pair of neutral W and Tl atoms in vacuum, energetically most favorable electronic state identified
functional: scalar-relativistic r²SCAN
highest occupied orbital energy (1.6 Å apart): -4.25 eV
highest occupied orbital energy (1.8 Å apart): -4.12 eV
highest occupied orbital energy (2 Å apart): -3.87 eV
highest occupied orbital energy (2.2 Å apart): -3.61 eV
highest occupied orbital energy (2.4 Å apart): -4.02 eV
highest occupied orbital energy (2.6 Å apart): -4.02 eV

an isolated pair of neutral V and Lu atoms, lowest electronic state found
functional: scalar-relativistic r²SCAN
highest occupied orbital energy (1.3 Å apart): -3.15 eV
highest occupied orbital energy (1.4 Å apart): -3.06 eV
highest occupied orbital energy (1.5 Å apart): -2.94 eV
highest occupied orbital energy (1.6 Å apart): -2.79 eV
highest occupied orbital energy (1.8 Å apart): -3.37 eV
highest occupied orbital energy (2 Å apart): -2.79 eV

pair of neutral He and Y atoms in vacuum, energetically most favorable electronic state identified
functional: scalar-relativistic r²SCAN
highest occupied orbital energy (0.3 Å apart): -4.17 eV
highest occupied orbital energy (0.35 Å apart): -3.98 eV
highest occupied orbital energy (0.4 Å apart): -3.84 eV
highest occupied orbital energy (0.45 Å apart): -3.64 eV
highest occupied orbital energy (0.5 Å apart): -3.50 eV
highest occupied orbital energy (0.6 Å apart): -3.31 eV

pair of neutral Ni and Hf atoms in vacuum, energetically most favorable electronic state identified
functional: scalar-relativistic r²SCAN
highest occupied orbital energy (0.7 Å apart): -3.56 eV
highest occupied orbital energy (0.8 Å apart): -4.56 eV
highest occupied orbital energy (0.9 Å apart): -4.36 eV
highest occupied orbital energy (1 Å apart): -4.24 eV
highest occupied orbital energy (1.1 Å apart): -4.11 eV
highest occupied orbital energy (1.2 Å apart): -3.95 eV

an isolated pair of neutral Ag and Sn atoms, lowest electronic state found
functional: scalar-relativistic r²SCAN
highest occupied orbital energy (0.35 Å apart): -4.60 eV
highest occupied orbital energy (0.4 Å apart): -3.89 eV
highest occupied orbital energy (0.45 Å apart): -4.30 eV
highest occupied orbital energy (0.5 Å apart): -5.47 eV
highest occupied orbital energy (0.6 Å apart): -4.33 eV
highest occupied orbital energy (0.7 Å apart): -3.20 eV

an isolated pair of neutral Ti and Se atoms, lowest electronic state found
functional: scalar-relativistic r²SCAN
highest occupied orbital energy (0.6 Å apart): -4.89 eV
highest occupied orbital energy (0.7 Å apart): -5.19 eV
highest occupied orbital energy (0.8 Å apart): -3.61 eV
highest occupied orbital energy (0.9 Å apart): -2.42 eV
highest occupied orbital energy (1 Å apart): -3.30 eV
highest occupied orbital energy (1.1 Å apart): -3.06 eV

pair of neutral Zn and Te atoms in vacuum, energetically most favorable electronic state identified
functional: scalar-relativistic r²SCAN
highest occupied orbital energy (0.3 Å apart): -3.52 eV
highest occupied orbital energy (0.35 Å apart): -3.58 eV
highest occupied orbital energy (0.4 Å apart): -4.13 eV
highest occupied orbital energy (0.45 Å apart): -2.23 eV
highest occupied orbital energy (0.5 Å apart): -2.92 eV
highest occupied orbital energy (0.6 Å apart): -1.81 eV

pair of neutral P and Sb atoms in vacuum, energetically most favorable electronic state identified
functional: scalar-relativistic r²SCAN
highest occupied orbital energy (1.3 Å apart): -4.60 eV
highest occupied orbital energy (1.4 Å apart): -5.03 eV
highest occupied orbital energy (1.5 Å apart): -5.45 eV
highest occupied orbital energy (1.6 Å apart): -5.81 eV
highest occupied orbital energy (1.8 Å apart): -6.33 eV
highest occupied orbital energy (2 Å apart): -6.65 eV

pair of neutral Sn and Bi atoms in vacuum, energetically most favorable electronic state identified
functional: scalar-relativistic r²SCAN
highest occupied orbital energy (0.4 Å apart): -4.81 eV
highest occupied orbital energy (0.45 Å apart): -4.14 eV
highest occupied orbital energy (0.5 Å apart): -3.73 eV
highest occupied orbital energy (0.6 Å apart): -3.56 eV
highest occupied orbital energy (0.7 Å apart): -1.82 eV
highest occupied orbital energy (0.8 Å apart): -1.62 eV

an isolated pair of neutral V and Sr atoms, lowest electronic state found
functional: scalar-relativistic r²SCAN
highest occupied orbital energy (2 Å apart): -3.35 eV
highest occupied orbital energy (2.2 Å apart): -3.20 eV
highest occupied orbital energy (2.4 Å apart): -2.91 eV
highest occupied orbital energy (2.6 Å apart): -2.67 eV

pair of neutral Mn and Tl atoms in vacuum, energetically most favorable electronic state identified
functional: scalar-relativistic r²SCAN
highest occupied orbital energy (1.3 Å apart): -4.69 eV
highest occupied orbital energy (1.4 Å apart): -4.12 eV
highest occupied orbital energy (1.5 Å apart): -4.26 eV
highest occupied orbital energy (1.6 Å apart): -4.38 eV
highest occupied orbital energy (1.8 Å apart): -4.17 eV
highest occupied orbital energy (2 Å apart): -3.93 eV

an isolated pair of neutral Ne and Ba atoms, lowest electronic state found
functional: scalar-relativistic r²SCAN
highest occupied orbital energy (1.2 Å apart): -3.12 eV
highest occupied orbital energy (1.3 Å apart): -3.11 eV
highest occupied orbital energy (1.4 Å apart): -3.09 eV
highest occupied orbital energy (1.5 Å apart): -3.07 eV
highest occupied orbital energy (1.6 Å apart): -3.05 eV
highest occupied orbital energy (1.8 Å apart): -3.03 eV

pair of neutral Mg and W atoms in vacuum, energetically most favorable electronic state identified
functional: scalar-relativistic r²SCAN
highest occupied orbital energy (0.25 Å apart): -4.80 eV
highest occupied orbital energy (0.3 Å apart): -5.70 eV
highest occupied orbital energy (0.35 Å apart): -5.37 eV
highest occupied orbital energy (0.4 Å apart): -5.02 eV
highest occupied orbital energy (0.45 Å apart): -4.70 eV
highest occupied orbital energy (0.5 Å apart): -3.84 eV

pair of neutral H and Rb atoms in vacuum, energetically most favorable electronic state identified
functional: scalar-relativistic r²SCAN
highest occupied orbital energy (0.25 Å apart): -3.51 eV
highest occupied orbital energy (0.3 Å apart): -3.51 eV
highest occupied orbital energy (0.35 Å apart): -3.51 eV
highest occupied orbital energy (0.4 Å apart): -3.48 eV
highest occupied orbital energy (0.45 Å apart): -3.43 eV
highest occupied orbital energy (0.5 Å apart): -3.36 eV

an isolated pair of neutral Ge and I atoms, lowest electronic state found
functional: scalar-relativistic r²SCAN
highest occupied orbital energy (1.3 Å apart): -2.77 eV
highest occupied orbital energy (1.4 Å apart): -2.87 eV
highest occupied orbital energy (1.5 Å apart): -2.97 eV
highest occupied orbital energy (1.6 Å apart): -3.08 eV
highest occupied orbital energy (1.8 Å apart): -3.33 eV
highest occupied orbital energy (2 Å apart): -3.63 eV

an isolated pair of neutral Rb and Xe atoms, lowest electronic state found
functional: scalar-relativistic r²SCAN
highest occupied orbital energy (2.2 Å apart): -2.32 eV
highest occupied orbital energy (2.4 Å apart): -2.28 eV
highest occupied orbital energy (2.6 Å apart): -2.26 eV
highest occupied orbital energy (2.8 Å apart): -2.25 eV
highest occupied orbital energy (3 Å apart): -2.26 eV
highest occupied orbital energy (3.25 Å apart): -2.28 eV

pair of neutral Cd and In atoms in vacuum, energetically most favorable electronic state identified
functional: scalar-relativistic r²SCAN
highest occupied orbital energy (1.4 Å apart): -4.99 eV
highest occupied orbital energy (1.5 Å apart): -4.78 eV
highest occupied orbital energy (1.6 Å apart): -4.53 eV
highest occupied orbital energy (1.8 Å apart): -4.22 eV
highest occupied orbital energy (2 Å apart): -3.99 eV
highest occupied orbital energy (2.2 Å apart): -3.80 eV

pair of neutral O and Bi atoms in vacuum, energetically most favorable electronic state identified
functional: scalar-relativistic r²SCAN
highest occupied orbital energy (1.8 Å apart): -4.51 eV

pair of neutral Mo and Au atoms in vacuum, energetically most favorable electronic state identified
functional: scalar-relativistic r²SCAN
highest occupied orbital energy (1.4 Å apart): -4.03 eV
highest occupied orbital energy (1.5 Å apart): -4.04 eV
highest occupied orbital energy (1.6 Å apart): -4.02 eV
highest occupied orbital energy (1.8 Å apart): -4.20 eV
highest occupied orbital energy (2 Å apart): -4.42 eV
highest occupied orbital energy (2.2 Å apart): -4.64 eV

pair of neutral He and Ru atoms in vacuum, energetically most favorable electronic state identified
functional: scalar-relativistic r²SCAN
highest occupied orbital energy (0.07 Å apart): -3.22 eV
highest occupied orbital energy (0.1 Å apart): -3.02 eV
highest occupied orbital energy (0.125 Å apart): -4.62 eV
highest occupied orbital energy (0.15 Å apart): -4.66 eV
highest occupied orbital energy (0.2 Å apart): -4.00 eV
highest occupied orbital energy (0.25 Å apart): -4.74 eV

an isolated pair of neutral Ne and Sb atoms, lowest electronic state found
functional: scalar-relativistic r²SCAN
highest occupied orbital energy (0.2 Å apart): -2.51 eV
highest occupied orbital energy (0.25 Å apart): -2.69 eV
highest occupied orbital energy (0.3 Å apart): -3.46 eV
highest occupied orbital energy (0.35 Å apart): -5.20 eV
highest occupied orbital energy (0.4 Å apart): -5.70 eV
highest occupied orbital energy (0.45 Å apart): -5.19 eV

pair of neutral Cl and Tc atoms in vacuum, energetically most favorable electronic state identified
functional: scalar-relativistic r²SCAN
highest occupied orbital energy (2 Å apart): -4.07 eV

pair of neutral Ti and Bi atoms in vacuum, energetically most favorable electronic state identified
functional: scalar-relativistic r²SCAN
highest occupied orbital energy (0.7 Å apart): -3.50 eV
highest occupied orbital energy (0.8 Å apart): -3.73 eV
highest occupied orbital energy (0.9 Å apart): -4.79 eV
highest occupied orbital energy (1 Å apart): -4.82 eV
highest occupied orbital energy (1.1 Å apart): -4.06 eV
highest occupied orbital energy (1.2 Å apart): -4.33 eV

pair of neutral Na and Ar atoms in vacuum, energetically most favorable electronic state identified
functional: scalar-relativistic r²SCAN
highest occupied orbital energy (0.9 Å apart): -2.80 eV
highest occupied orbital energy (1 Å apart): -2.77 eV
highest occupied orbital energy (1.1 Å apart): -2.81 eV
highest occupied orbital energy (1.2 Å apart): -2.84 eV
highest occupied orbital energy (1.3 Å apart): -2.82 eV
highest occupied orbital energy (1.4 Å apart): -2.77 eV